DFT results

ordered Rb₀.₅K₀.₅CuH₂ (F4̄3m, No. 216); r2SCAN (remark: doubtful: the cell and its end members may not have kept one structure); energy of mixing ΔE_mix (reference states: KCuH₂ and RbCuH₂, both in space group I4̄2d) 3.236 meV atom⁻¹